Relaxed structures from a DFT study of these cases:
- an O vacancy with 2 La in place of 2 Hf beside it near the interface of amorphous HfO2 on monolayer WS2
- an O vacancy near the interface of amorphous HfO2 on monolayer WS2

They can include metastable forms and reference structures, such as a clean host or a free molecule. Learned potentials proposed many of the starting structures, and made any amorphous part.

A periodic cell (H8Hf44La2O95S32W16), relaxed in r2SCAN+rVV10:
197
Lattice="12.6808 0 0 0 10.9819 0 0 0 19.6542" pbc="T T T"
S 11.263 1.436 1.415
S 11.258 6.911 1.425
S 0.188 9.664 1.42
S 9.669 9.684 1.449
S 8.05 1.445 1.476
S 1.782 1.451 1.471
S 4.917 1.457 1.522
S 0.189 4.179 1.452
S 3.35 4.207 1.534
S 6.476 4.199 1.513
S 9.658 4.166 1.45
S 1.769 6.929 1.482
S 8.043 6.929 1.482
S 3.355 9.684 1.497
S 6.484 9.695 1.522
S 4.898 6.959 1.565
W 0.167 0.513 2.983
W 9.68 0.531 2.994
W 8.085 3.277 3.039
W 11.262 3.261 2.998
W 0.163 6.012 3.014
W 9.663 6.01 2.996
W 1.746 8.763 3.033
W 8.086 8.762 3.039
W 11.273 8.753 2.982
W 3.333 0.527 3.063
W 6.5 0.534 3.086
W 1.752 3.275 3.055
W 4.916 3.282 3.096
W 3.321 6.03 3.099
W 6.495 6.024 3.088
W 4.914 8.777 3.1
S 11.275 1.424 4.521
S 11.241 6.918 4.539
S 1.715 1.43 4.603
S 4.904 1.444 4.645
S 8.127 1.452 4.608
S 0.14 4.183 4.589
S 6.522 4.187 4.644
S 9.692 4.192 4.574
S 1.704 6.945 4.619
S 8.116 6.934 4.608
S 0.151 9.679 4.557
S 3.305 9.678 4.631
S 6.521 9.678 4.646
S 9.701 9.669 4.55
S 3.315 4.196 4.656
S 4.915 6.94 4.669
H 11.209 8.334 6.722
H 8.439 9.818 6.772
O 10.94 2.548 7.024
O 11.257 10.637 7.139
H 8.754 3.475 7.21
O 12.012 8.075 7.184
H 6.159 5.505 7.282
O 3.192 6.669 7.421
O 8.312 10.561 7.378
Hf 9.939 1.028 7.515
O 6.827 6.187 7.46
O 1.802 9.794 7.573
O 5.433 1.238 7.772
O 2.391 3.088 7.755
La 3.005 0.85 7.858
O 8.468 2.904 7.942
O 4.38 9.713 7.94
O 5.056 4.078 7.968
Hf 3.197 4.848 8.242
O 1.029 5.323 8.235
La 0.019 3.166 8.313
Hf 12.664 9.89 8.386
O 10.921 5.025 8.525
Hf 12.249 6.529 8.544
Hf 3.052 8.297 8.475
Hf 6.152 10.423 8.492
Hf 6.406 2.798 8.646
O 7.36 8.758 8.821
O 0.615 0.924 8.884
O 0.948 8.001 9.113
Hf 6.925 6.764 9.328
O 10.206 0.579 9.427
O 7.441 0.794 9.387
O 4.927 7.387 9.386
O 10.581 8.619 9.54
Hf 8.985 9.786 9.626
O 7.253 4.539 9.693
O 8.947 6.376 9.678
Hf 9.412 4.386 9.787
O 2.911 0.486 10.226
O 3.396 5.114 10.253
O 11.078 3.111 10.412
O 0.145 10.038 10.431
O 5.557 10.498 10.439
O 5.754 2.537 10.52
O 12.192 6.498 10.597
O 2.909 8.366 10.603
O 0.959 3.199 10.66
Hf 1.01 0.867 10.996
O 8.487 2.772 11.007
O 8.427 8.457 11.104
Hf 4.29 6.862 11.232
Hf 10.133 7.211 11.174
Hf 0.675 8.281 11.201
Hf 10.113 1.543 11.29
O 6.189 6.16 11.303
Hf 6.78 0.935 11.38
O 8.712 10.893 11.394
O 10.239 5.181 11.519
Hf 3.807 10.248 11.596
Hf 6.632 4.112 11.679
Hf 12.212 4.502 11.709
Hf 2.724 3.801 11.778
O 1.399 5.284 12.099
O 11.911 0.908 12.199
O 11.536 8.305 12.24
O 1.843 10.235 12.345
O 4.892 8.569 12.368
O 2.02 1.993 12.507
O 4.745 4.078 12.494
O 4.637 0.625 12.736
Hf 8.233 9.3 12.915
O 6.793 2.357 13.021
O 1.466 7.838 12.974
O 8.042 4.673 13.088
O 3.647 6.428 13.239
O 9.268 7.343 13.171
O 6.973 10.78 13.18
O 9.67 1.684 13.287
O 12.239 3.504 13.438
O 9.924 9.839 13.631
O 12.083 6.112 13.723
O 2.622 4.029 13.845
Hf 11.097 0.415 14.141
Hf 1.648 6.065 14.063
Hf 11.04 7.927 14.219
Hf 1.274 2.491 14.319
Hf 8.416 2.982 14.289
O 5.896 5.966 14.332
Hf 4.911 7.782 14.251
Hf 1.53 9.462 14.306
Hf 5.749 0.882 14.404
O 7.066 8.294 14.404
Hf 7.943 6.255 14.467
Hf 4.515 4.496 14.564
O 12.201 9.639 14.6
O 1.706 0.476 14.803
O 3.432 9.078 14.86
O 4.612 2.442 15.158
Hf 11.445 4.735 15.228
O 9.855 6.069 15.265
O 12.366 1.675 15.439
O 0.804 4.539 15.445
O 1.209 7.578 15.366
O 7.378 1.738 15.51
O 10.084 3.194 15.476
O 7.68 4.475 15.557
O 3.246 5.779 15.605
O 5.571 10.32 15.661
O 10.096 0.511 15.848
O 9.844 8.657 15.922
O 2.139 2.548 16.243
O 5.113 7.823 16.324
O 11.865 6.577 16.393
O 7.722 6.914 16.53
Hf 6.921 8.867 16.591
O 5.156 4.425 16.679
Hf 1.167 0.646 16.836
O 1.548 9.621 16.755
Hf 3.764 9.461 16.875
Hf 11.095 2.045 17.1
Hf 4.115 2.415 17.154
O 11.662 4.071 17.237
Hf 10.05 7.064 17.175
O 7.958 10.483 17.152
Hf 0.709 7.719 17.276
O 3.233 0.491 17.403
Hf 1.075 3.961 17.398
Hf 7.086 5.027 17.367
Hf 10.139 10.146 17.393
O 11.944 0.075 17.509
Hf 7.628 1.51 17.482
Hf 3.653 5.931 17.532
O 1.463 5.908 17.937
O 2.97 7.858 17.86
O 5.705 1.534 17.956
O 11.503 8.413 17.998
O 0.39 2.179 18.098
O 3.109 3.955 18.14
O 9.611 1.222 18.233
O 7.737 3.388 18.154
O 5.531 9.403 18.17
O 9.03 5.632 18.301
O 8.851 8.494 18.303
O 5.565 6.095 18.517
H 5.721 10.274 18.552
H 9.412 4.823 18.665
H 5.724 6.943 18.952
H 8.724 8.292 19.236

A periodic cell (H8Hf44La2O95S32W16, charge +4), relaxed in r2SCAN+rVV10:
197
Lattice="12.6808 0 0 0 10.9819 0 0 0 19.6542" pbc="T T T"
S 1.696 2.044 1.534
S 4.836 2.038 1.541
S 7.974 2.046 1.513
S 11.195 2.047 1.53
S 0.113 4.792 1.503
S 9.569 4.787 1.53
S 1.689 7.522 1.522
S 11.177 7.513 1.497
S 0.118 10.275 1.477
S 3.278 10.274 1.541
S 9.59 10.264 1.482
S 3.264 4.792 1.558
S 6.421 4.778 1.564
S 4.836 7.53 1.576
S 7.974 7.515 1.563
S 6.415 10.272 1.553
W 9.56 1.116 3.033
W 11.206 9.361 3.03
W 0.123 1.098 3.077
W 3.262 1.123 3.104
W 6.415 1.119 3.105
W 1.671 3.872 3.1
W 4.838 3.86 3.113
W 8.007 3.863 3.1
W 11.181 3.926 3.058
W 0.09 6.619 3.069
W 3.253 6.616 3.124
W 6.41 6.604 3.134
W 9.587 6.616 3.081
W 1.674 9.353 3.074
W 4.843 9.351 3.124
W 8.014 9.36 3.088
S 11.156 2.075 4.496
S 8.016 2.019 4.647
S 0.078 4.804 4.641
S 11.177 7.548 4.602
S 0.096 10.25 4.618
S 9.645 10.279 4.579
S 1.666 2.037 4.672
S 4.839 2.033 4.672
S 3.249 4.777 4.675
S 6.426 4.765 4.672
S 9.599 4.797 4.654
S 1.655 7.536 4.657
S 4.833 7.523 4.699
S 8.018 7.532 4.667
S 3.242 10.267 4.663
S 6.436 10.268 4.671
O 11 2.196 6.029
H 8.595 9.495 6.851
H 8.802 3.335 7.127
O 11.561 10.768 7.207
H 6.094 5.357 7.286
O 8.627 10.332 7.327
Hf 9.959 0.819 7.375
O 6.744 6.068 7.405
H 11.031 7.684 7.391
O 3.456 6.349 7.501
O 11.995 7.658 7.479
O 1.232 4.564 7.697
O 5.349 0.959 7.82
O 8.715 2.67 7.829
O 5.066 3.704 7.805
O 1.694 9.321 7.921
O 4.284 9.469 7.94
La 2.952 0.477 8.148
Hf 3.3 4.517 8.278
O 11.093 4.5 8.375
Hf 12.599 5.923 8.417
Hf 6.462 2.51 8.628
La 0.051 2.692 8.637
O 7.416 8.652 8.615
Hf 12.54 9.582 8.581
Hf 6.018 10.146 8.56
Hf 3.212 7.881 8.678
O 0.564 0.524 9.247
Hf 7.072 6.656 9.248
O 1.395 6.992 9.213
O 7.419 0.584 9.297
O 10.161 0.634 9.297
O 2.647 2.744 9.27
O 9.134 6.229 9.365
O 7.351 4.332 9.523
O 5.117 7.315 9.543
O 10.593 8.793 9.482
Hf 8.895 9.791 9.572
Hf 9.486 4.216 9.692
O 3.498 5.139 10.172
O 12.008 6.274 10.342
O 2.961 10.871 10.3
O 0.69 3.857 10.441
O 5.802 2.384 10.485
O 11.075 2.967 10.537
O 0.433 9.316 10.514
O 5.645 10.243 10.5
O 3.046 7.979 10.854
O 8.378 8.321 10.948
O 8.499 2.615 10.968
Hf 10.108 7.143 10.994
O 6.555 6.011 11.226
Hf 0.874 7.495 11.216
Hf 1.085 0.171 11.251
Hf 10.122 1.384 11.326
Hf 2.497 3.695 11.321
Hf 6.758 0.791 11.427
O 10.093 5.112 11.447
Hf 4.584 6.493 11.397
O 8.694 10.782 11.361
Hf 6.784 3.966 11.604
Hf 3.967 9.846 11.723
Hf 12.041 4.539 11.832
O 1.366 5.428 12.03
O 11.878 0.506 12.146
O 1.726 1.931 12.161
O 11.578 7.915 12.155
O 4.858 4.295 12.287
O 5.218 8.308 12.438
O 2.129 10.067 12.595
O 4.787 0.427 12.685
Hf 8.177 9.09 12.85
O 6.79 2.25 13.013
O 8.098 4.495 13.122
O 9.21 7.182 13.066
O 1.412 7.722 13.111
O 7.101 10.683 13.244
O 9.732 1.552 13.301
O 3.68 6.373 13.336
O 12.232 3.327 13.403
O 9.908 9.628 13.529
O 2.642 3.854 13.555
O 12.071 5.9 13.712
Hf 11.112 0.18 14.13
Hf 1.71 5.897 14.072
Hf 10.988 7.753 14.095
Hf 1.277 2.391 14.183
Hf 8.441 2.829 14.305
Hf 5.795 0.714 14.424
Hf 4.516 4.337 14.396
O 5.941 5.806 14.352
Hf 5.003 7.643 14.356
Hf 1.547 9.252 14.44
Hf 7.984 6.095 14.469
O 7.149 8.149 14.471
O 12.185 9.422 14.559
O 1.661 0.358 14.727
O 3.494 8.916 14.903
O 4.66 2.329 15.065
O 9.928 5.997 15.223
Hf 11.473 4.589 15.281
O 12.378 1.543 15.373
O 0.844 4.344 15.367
O 7.401 1.591 15.524
O 10.109 3.06 15.515
O 1.266 7.34 15.458
O 7.779 4.335 15.6
O 3.256 5.469 15.594
O 5.631 10.121 15.66
O 10.122 0.353 15.846
O 9.873 8.539 15.932
O 2.21 2.413 16.146
O 5.177 7.634 16.414
O 11.914 6.322 16.54
O 7.78 6.771 16.567
Hf 7.002 8.729 16.625
O 5.22 4.268 16.681
O 1.582 9.478 16.719
Hf 1.256 0.526 16.774
Hf 3.828 9.306 16.911
Hf 11.159 1.89 17.08
Hf 4.186 2.306 17.09
O 11.757 3.873 17.246
Hf 10.088 6.933 17.168
O 8.01 10.36 17.216
O 3.295 0.349 17.334
Hf 1.168 3.79 17.342
Hf 0.774 7.531 17.334
Hf 7.1 4.896 17.384
Hf 10.175 9.989 17.4
O 11.996 10.924 17.441
Hf 7.672 1.395 17.492
Hf 3.711 5.752 17.515
O 5.742 1.374 17.933
O 2.998 7.701 17.871
O 1.553 5.711 17.961
O 11.56 8.3 17.991
O 0.496 2.001 18.068
O 3.173 3.762 18.148
O 9.671 1.122 18.242
O 7.716 3.262 18.227
O 5.591 9.29 18.206
O 9.099 5.473 18.288
O 8.937 8.366 18.342
H 5.775 10.192 18.52
H 9.492 4.641 18.577
O 5.563 5.959 18.596
H 5.699 6.87 18.894
H 8.777 8.145 19.266

A periodic cell (H8Hf44La2O95S32W16, charge +2), relaxed in r2SCAN+rVV10:
197
Lattice="12.6808 0 0 0 10.9819 0 0 0 19.6542" pbc="T T T"
S 1.586 1.894 1.538
S 7.876 1.89 1.531
S 11.086 1.896 1.544
S 0.009 4.629 1.514
S 9.466 4.614 1.53
S 1.585 7.372 1.516
S 7.867 7.368 1.533
S 11.073 7.353 1.49
S 0.009 10.129 1.481
S 3.172 10.132 1.532
S 9.488 10.13 1.494
S 4.734 1.894 1.551
S 3.161 4.642 1.564
S 6.315 4.621 1.561
S 4.729 7.386 1.564
S 6.313 10.14 1.55
W 11.1 9.206 3.033
W 0.014 0.949 3.093
W 3.156 0.976 3.108
W 6.314 0.975 3.124
W 9.463 0.969 3.072
W 1.573 3.719 3.114
W 4.734 3.715 3.125
W 7.901 3.711 3.113
W 11.079 3.766 3.082
W 3.151 6.471 3.123
W 6.309 6.46 3.121
W 9.47 6.456 3.065
W 12.675 6.462 3.071
W 1.572 9.203 3.073
W 4.742 9.209 3.116
W 7.907 9.207 3.081
S 11.063 1.928 4.534
S 11.056 7.374 4.579
S 9.531 10.104 4.593
S 12.676 10.088 4.623
S 1.563 1.881 4.679
S 4.727 1.889 4.687
S 7.908 1.877 4.681
S 3.15 4.64 4.691
S 6.319 4.629 4.681
S 9.487 4.654 4.661
S 12.665 4.654 4.663
S 1.554 7.388 4.66
S 4.735 7.382 4.694
S 7.912 7.383 4.659
S 3.145 10.117 4.66
S 6.332 10.113 4.678
O 10.934 2.089 6.082
H 11.22 8.12 6.771
H 8.562 9.521 6.834
H 8.928 3.362 7.199
O 12.034 7.924 7.244
O 11.374 10.598 7.181
H 6.236 5.322 7.285
O 6.895 6.019 7.443
O 3.256 6.463 7.449
O 8.467 10.309 7.386
Hf 9.89 0.759 7.474
O 1.847 9.609 7.636
O 5.521 1.041 7.755
O 2.427 2.879 7.818
La 3.087 0.65 7.875
O 8.782 2.719 7.913
O 4.428 9.526 7.917
O 5.138 3.848 7.97
Hf 3.293 4.643 8.25
O 1.086 5.071 8.224
La 0.127 2.937 8.382
O 11.013 4.717 8.41
Hf 12.314 6.291 8.505
Hf 3.122 8.096 8.5
Hf 0.047 9.683 8.46
Hf 6.178 10.22 8.516
Hf 6.524 2.589 8.656
O 7.442 8.593 8.794
O 0.645 0.733 8.956
O 1.022 7.74 9.089
O 7.518 0.627 9.345
Hf 7.025 6.596 9.31
O 10.224 0.482 9.367
O 5.031 7.245 9.384
O 7.37 4.358 9.638
O 9.084 6.224 9.615
O 10.658 8.55 9.577
Hf 9.023 9.63 9.665
Hf 9.509 4.223 9.785
O 3.007 0.294 10.221
O 3.492 4.963 10.24
O 11.166 2.945 10.403
O 5.652 10.319 10.44
O 5.841 2.376 10.501
O 12.205 6.29 10.535
O 0.325 9.783 10.481
O 1.039 3.084 10.624
O 2.983 8.177 10.617
O 8.569 2.621 10.987
Hf 1.119 0.657 11.057
O 8.467 8.286 11.111
Hf 4.406 6.706 11.24
Hf 10.184 7.054 11.189
Hf 0.745 7.978 11.194
Hf 10.189 1.389 11.303
O 6.308 5.988 11.264
Hf 6.842 0.777 11.408
O 8.785 10.749 11.396
O 10.3 5.016 11.522
Hf 3.9 10.081 11.621
Hf 6.727 3.956 11.674
Hf 12.284 4.344 11.727
Hf 2.804 3.682 11.778
O 1.466 5.181 12.07
O 11.984 0.728 12.175
O 11.619 8.097 12.227
O 5.004 8.411 12.363
O 2.007 10.165 12.41
O 2.091 1.881 12.498
O 4.833 3.947 12.481
O 4.799 0.5 12.678
Hf 8.308 9.147 12.935
O 6.886 2.221 13.012
O 1.549 7.726 12.979
O 8.11 4.534 13.097
O 3.723 6.296 13.228
O 9.344 7.195 13.178
O 7.087 10.653 13.213
O 9.761 1.562 13.283
O 12.327 3.347 13.438
O 10.016 9.688 13.614
O 12.166 5.957 13.707
O 2.7 3.912 13.835
Hf 1.732 5.938 14.067
Hf 11.176 0.272 14.155
Hf 11.125 7.779 14.234
Hf 1.361 2.365 14.334
Hf 8.499 2.858 14.307
O 5.972 5.829 14.334
Hf 4.985 7.64 14.265
Hf 1.62 9.342 14.325
Hf 5.836 0.761 14.416
O 7.141 8.16 14.412
Hf 8.017 6.122 14.488
Hf 4.595 4.362 14.572
O 12.283 9.498 14.591
O 1.787 0.361 14.819
O 3.533 8.971 14.854
O 4.692 2.315 15.166
Hf 11.526 4.612 15.233
O 9.933 5.943 15.273
O 12.444 1.549 15.444
O 0.885 4.413 15.445
O 1.322 7.449 15.363
O 7.451 1.617 15.518
O 10.165 3.071 15.48
O 7.758 4.353 15.581
O 3.334 5.653 15.605
O 5.658 10.21 15.678
O 10.168 0.386 15.848
O 9.925 8.539 15.933
O 2.224 2.43 16.255
O 11.949 6.492 16.341
O 5.194 7.705 16.328
O 7.8 6.808 16.55
Hf 6.997 8.76 16.595
O 5.229 4.309 16.698
O 1.632 9.502 16.74
Hf 1.248 0.528 16.848
Hf 3.848 9.341 16.881
Hf 11.175 1.932 17.104
Hf 4.197 2.289 17.177
O 11.741 3.967 17.241
Hf 10.144 6.95 17.184
O 8.037 10.365 17.188
Hf 0.802 7.6 17.274
O 3.31 0.37 17.42
Hf 1.158 3.842 17.402
Hf 7.147 4.925 17.388
Hf 10.22 10.03 17.402
Hf 7.704 1.402 17.496
Hf 3.727 5.805 17.546
O 12.021 10.941 17.517
O 1.541 5.786 17.95
O 3.049 7.74 17.863
O 5.785 1.408 17.984
O 11.621 8.281 18.004
O 0.459 2.069 18.107
O 9.687 1.127 18.241
O 7.786 3.285 18.181
O 3.187 3.825 18.168
O 5.615 9.269 18.186
O 9.108 5.523 18.302
O 9.003 8.392 18.347
H 9.489 4.695 18.618
O 5.613 6.014 18.556
H 5.811 10.139 18.568
H 5.76 6.897 18.922
H 8.869 8.171 19.274

A periodic cell (H8Hf44La2O95S32W16, charge +1, net moment 1 μB), relaxed in r2SCAN+rVV10:
197
Lattice="12.6808 0 0 0 10.9819 0 0 0 19.6542" pbc="T T T"
S 11.333 1.434 1.42
S 11.33 6.912 1.433
S 0.258 9.664 1.43
S 8.129 1.447 1.492
S 1.855 1.452 1.478
S 4.994 1.459 1.529
S 0.263 4.178 1.458
S 3.428 4.208 1.538
S 6.553 4.202 1.524
S 9.728 4.167 1.46
S 1.844 6.93 1.488
S 8.115 6.928 1.498
S 3.429 9.683 1.505
S 6.558 9.694 1.531
S 9.742 9.687 1.462
S 4.975 6.96 1.575
W 0.238 0.517 2.99
W 9.756 0.535 3.01
W 11.335 3.258 3.001
W 0.237 6.012 3.016
W 9.736 6.01 3.004
W 1.817 8.763 3.039
W 8.161 8.764 3.048
W 11.344 8.751 2.99
W 3.409 0.529 3.067
W 6.574 0.535 3.091
W 1.827 3.278 3.055
W 4.989 3.283 3.101
W 8.158 3.28 3.05
W 3.396 6.03 3.103
W 6.564 6.025 3.099
W 4.985 8.778 3.107
S 11.354 1.435 4.527
S 11.318 6.915 4.541
S 1.794 1.434 4.6
S 4.981 1.446 4.646
S 8.197 1.453 4.616
S 0.216 4.182 4.587
S 9.769 4.191 4.577
S 1.779 6.944 4.617
S 8.188 6.933 4.614
S 0.221 9.679 4.559
S 3.378 9.68 4.634
S 6.592 9.68 4.648
S 9.777 9.669 4.555
S 3.388 4.196 4.657
S 6.592 4.189 4.652
S 4.984 6.942 4.676
H 11.172 8.356 6.754
H 8.474 9.755 6.758
O 10.915 2.505 6.968
O 11.228 10.645 7.122
H 8.775 3.483 7.218
O 11.996 8.078 7.168
H 6.133 5.529 7.279
O 3.165 6.673 7.412
O 8.339 10.505 7.352
O 6.828 6.183 7.46
Hf 9.891 1.015 7.562
O 1.792 9.802 7.561
O 2.358 3.103 7.724
O 5.449 1.234 7.786
La 2.995 0.861 7.897
O 8.465 2.91 7.938
O 5.025 4.09 7.962
O 4.362 9.723 7.985
Hf 3.154 4.859 8.247
O 0.992 5.335 8.249
La 12.671 3.17 8.304
Hf 12.647 9.906 8.373
O 10.892 5.02 8.521
Hf 3.025 8.3 8.48
Hf 6.142 10.42 8.537
Hf 6.385 2.832 8.623
Hf 12.209 6.548 8.566
O 7.343 8.755 8.847
O 0.621 0.935 8.865
O 0.919 8.02 9.115
O 7.529 0.746 9.35
Hf 6.908 6.756 9.338
O 10.26 0.55 9.445
O 4.907 7.372 9.381
O 10.582 8.573 9.522
Hf 8.996 9.76 9.632
O 7.246 4.531 9.701
O 8.928 6.368 9.7
Hf 9.398 4.381 9.801
O 2.905 0.503 10.246
O 3.371 5.103 10.253
O 11.07 3.106 10.405
O 0.103 10.062 10.413
O 5.776 2.521 10.497
O 5.572 10.579 10.482
O 0.946 3.194 10.648
O 12.176 6.496 10.615
O 2.889 8.359 10.6
Hf 1.001 0.868 10.995
O 8.477 2.718 11.006
O 8.429 8.455 11.114
Hf 4.261 6.854 11.232
Hf 10.127 7.195 11.196
Hf 0.658 8.319 11.211
Hf 6.912 0.978 11.347
Hf 10.156 1.527 11.306
O 6.164 6.15 11.301
O 8.771 10.876 11.402
O 10.223 5.163 11.53
Hf 3.803 10.24 11.61
Hf 6.604 4.11 11.687
Hf 12.203 4.5 11.717
Hf 2.706 3.788 11.785
O 1.387 5.268 12.109
O 11.917 0.901 12.23
O 11.515 8.319 12.249
O 1.793 10.2 12.315
O 4.879 8.553 12.359
O 1.987 1.99 12.509
O 4.725 4.061 12.491
O 4.426 0.53 12.921
Hf 8.212 9.297 12.921
O 6.766 2.338 13.013
O 1.447 7.824 12.974
O 8.018 4.657 13.088
O 6.914 10.773 13.102
O 3.632 6.419 13.242
O 9.252 7.334 13.181
O 9.659 1.673 13.293
O 12.217 3.496 13.442
O 12.06 6.104 13.721
O 9.889 9.832 13.67
O 2.611 4.014 13.853
Hf 1.635 6.057 14.067
Hf 11.079 0.402 14.169
Hf 11.025 7.919 14.234
Hf 1.254 2.48 14.325
Hf 8.402 2.968 14.3
O 5.879 5.958 14.334
Hf 4.896 7.776 14.252
Hf 1.516 9.453 14.302
Hf 5.717 0.857 14.388
O 7.052 8.291 14.406
Hf 7.926 6.245 14.473
Hf 4.501 4.485 14.573
O 12.186 9.628 14.612
O 1.675 0.464 14.805
O 3.414 9.06 14.869
O 4.625 2.444 15.175
Hf 11.429 4.726 15.229
O 9.836 6.058 15.275
O 0.786 4.529 15.447
O 1.196 7.572 15.366
O 7.375 1.718 15.509
O 12.347 1.671 15.457
O 10.065 3.186 15.487
O 7.66 4.466 15.563
O 3.228 5.765 15.611
O 5.577 10.302 15.664
O 10.079 0.505 15.875
O 9.836 8.65 15.948
O 2.13 2.537 16.247
O 5.1 7.811 16.331
O 11.85 6.578 16.385
O 7.707 6.909 16.539
Hf 6.905 8.866 16.591
O 5.14 4.428 16.695
Hf 1.155 0.634 16.841
O 1.536 9.611 16.768
Hf 3.748 9.445 16.879
Hf 11.084 2.039 17.117
Hf 4.107 2.4 17.158
O 11.649 4.066 17.246
Hf 10.038 7.05 17.186
O 7.949 10.468 17.191
Hf 0.698 7.708 17.278
O 3.224 0.48 17.407
Hf 1.065 3.952 17.398
Hf 7.067 5.022 17.371
Hf 10.13 10.134 17.417
O 11.934 0.067 17.53
Hf 7.621 1.502 17.477
Hf 3.641 5.918 17.536
O 1.449 5.897 17.947
O 2.96 7.847 17.876
O 5.699 1.52 17.966
O 11.503 8.393 18.021
O 0.382 2.174 18.113
O 7.716 3.381 18.165
O 3.097 3.942 18.154
O 5.516 9.398 18.181
O 9.599 1.222 18.258
O 9.017 5.621 18.321
O 8.861 8.478 18.336
O 5.551 6.103 18.537
H 5.708 10.283 18.53
H 9.396 4.789 18.631
H 5.708 6.99 18.885
H 8.737 8.251 19.262

A periodic cell (H8Hf44La2O95S32W16), relaxed in r2SCAN+rVV10:
197
Lattice="12.6808 0 0 0 10.9819 0 0 0 19.6542" pbc="T T T"
S 1.438 1.305 1.535
S 4.574 1.309 1.534
S 7.728 1.302 1.468
S 10.956 1.295 1.477
S 9.354 4.034 1.474
S 12.546 4.039 1.502
S 6.146 4.052 1.508
S 1.445 6.791 1.527
S 7.74 6.789 1.487
S 10.951 6.779 1.471
S 3.023 9.544 1.532
S 6.161 9.539 1.534
S 9.358 9.531 1.49
S 12.553 9.539 1.483
S 3.005 4.055 1.566
S 4.564 6.805 1.565
W 9.335 0.387 3.009
W 7.758 3.136 3.034
W 10.937 3.128 3.048
W 9.345 5.874 3.027
W 10.96 8.613 3.032
W 3.006 0.384 3.105
W 6.173 0.389 3.083
W 12.522 0.37 3.068
W 1.42 3.132 3.108
W 4.593 3.135 3.109
W 3.004 5.882 3.129
W 6.177 5.879 3.082
W 12.525 5.872 3.064
W 1.43 8.622 3.083
W 4.595 8.628 3.115
W 7.762 8.614 3.059
S 7.779 1.318 4.602
S 10.891 1.277 4.567
S 6.206 4.047 4.641
S 9.348 4.049 4.598
S 12.492 4.051 4.636
S 7.785 6.79 4.617
S 10.916 6.781 4.593
S 9.37 9.53 4.575
S 12.519 9.527 4.617
S 1.404 1.293 4.672
S 4.593 1.3 4.662
S 3.007 4.045 4.694
S 1.402 6.798 4.664
S 4.614 6.792 4.676
S 3.004 9.53 4.669
S 6.204 9.54 4.659
H 8.537 9.925 6.773
H 11.227 8.147 6.862
O 11.309 2.504 6.999
H 8.825 3.489 7.122
O 11.457 10.571 7.229
H 6.131 5.527 7.305
O 12.075 7.929 7.262
O 8.45 10.703 7.342
Hf 10.188 1.041 7.38
O 6.754 6.263 7.433
O 3.415 6.639 7.549
O 5.46 1.241 7.757
O 5.121 3.993 7.831
O 1.258 4.961 7.838
O 1.875 9.703 7.776
O 8.631 2.896 7.866
O 4.44 9.731 7.959
La 3.075 0.772 8.077
Hf 3.352 4.782 8.308
Hf 12.543 6.265 8.347
O 11.085 4.904 8.404
Hf 0.046 9.698 8.539
Hf 6.209 10.446 8.466
Hf 6.53 2.769 8.62
La 0.114 2.985 8.607
Hf 3.245 8.22 8.643
O 7.494 8.841 8.645
O 1.217 7.639 9.077
O 0.638 0.735 9.159
O 2.738 3.003 9.222
O 10.246 0.74 9.347
Hf 7.086 6.878 9.259
O 7.462 0.876 9.353
O 9.13 6.441 9.407
O 5.134 7.522 9.54
O 10.669 8.867 9.527
Hf 9.033 9.961 9.537
O 7.367 4.574 9.571
Hf 9.514 4.431 9.664
O 3.025 0.14 10.238
O 3.492 5.381 10.2
O 12.149 6.423 10.355
O 5.713 10.472 10.434
O 5.838 2.615 10.491
O 11.071 3.197 10.464
O 0.446 9.62 10.563
O 0.756 3.743 10.711
O 3.056 8.207 10.795
O 8.528 2.817 10.979
Hf 10.157 7.331 10.99
O 8.45 8.523 10.964
Hf 1.151 0.46 11.175
Hf 0.889 7.769 11.195
Hf 10.171 1.597 11.266
O 6.559 6.24 11.258
O 8.755 10.961 11.334
Hf 6.817 1.005 11.385
Hf 2.6 3.883 11.396
O 10.167 5.31 11.435
Hf 4.596 6.736 11.375
Hf 6.812 4.177 11.606
Hf 4.023 10.101 11.656
Hf 12.12 4.732 11.838
O 1.441 5.647 11.994
O 11.967 0.807 12.12
O 11.646 8.106 12.145
O 1.958 2.069 12.269
O 4.875 4.475 12.292
O 5.221 8.548 12.415
O 2.184 10.292 12.535
O 4.847 0.641 12.653
Hf 8.269 9.323 12.832
O 6.832 2.466 13.015
O 8.161 4.704 13.096
O 9.287 7.397 13.073
O 1.474 7.939 13.082
O 7.166 10.897 13.222
O 9.776 1.747 13.266
O 3.732 6.594 13.331
O 12.298 3.526 13.429
O 10.009 9.842 13.486
O 2.686 4.092 13.583
O 12.147 6.099 13.706
Hf 11.18 0.421 14.093
Hf 1.756 6.115 14.05
Hf 11.068 7.957 14.092
Hf 1.364 2.564 14.198
Hf 8.501 3.027 14.276
O 5.996 6.028 14.32
Hf 5.063 7.874 14.33
Hf 5.852 0.92 14.393
Hf 4.575 4.56 14.406
Hf 8.045 6.299 14.441
O 7.208 8.358 14.444
Hf 1.613 9.487 14.39
O 12.258 9.647 14.528
O 1.78 0.548 14.744
O 3.528 9.091 14.899
O 4.7 2.526 15.041
O 9.988 6.166 15.199
Hf 11.535 4.762 15.262
O 12.459 1.727 15.374
O 0.908 4.558 15.374
O 1.294 7.56 15.426
O 7.452 1.796 15.5
O 10.164 3.242 15.491
O 7.824 4.532 15.553
O 3.31 5.7 15.585
O 5.664 10.3 15.593
O 10.182 0.539 15.788
O 9.951 8.71 15.873
O 2.272 2.615 16.144
O 5.223 7.825 16.398
O 11.968 6.51 16.512
O 7.838 6.949 16.52
O 5.281 4.468 16.624
Hf 7.05 8.909 16.608
O 1.626 9.67 16.719
Hf 1.287 0.715 16.772
Hf 3.862 9.507 16.891
Hf 11.213 2.068 17.053
Hf 4.237 2.499 17.065
Hf 10.146 7.117 17.142
O 8.06 10.548 17.117
O 11.806 4.057 17.224
O 3.342 0.545 17.327
Hf 1.22 3.991 17.333
Hf 7.184 5.069 17.348
Hf 0.805 7.728 17.307
Hf 10.242 10.189 17.335
O 12.048 0.127 17.45
Hf 7.729 1.572 17.467
Hf 3.778 5.968 17.494
O 5.792 1.561 17.892
O 1.607 5.918 17.935
O 3.05 7.9 17.856
O 11.576 8.474 17.971
O 0.558 2.209 18.052
O 3.247 3.982 18.107
O 5.63 9.54 18.144
O 9.716 1.273 18.19
O 7.803 3.435 18.174
O 8.912 8.543 18.25
O 9.158 5.66 18.267
H 5.793 10.454 18.436
O 5.664 6.096 18.541
H 9.543 4.858 18.638
H 5.829 6.926 19.003
H 8.808 8.418 19.198
